Simulation summary

InVCSn (P3m1, no. 156), under 2 GPa; GGA-PBE; volume per atom: 19 A^3/atom
2H-GaSb; GGA-PBE; volume per atom: 30 A^3/atom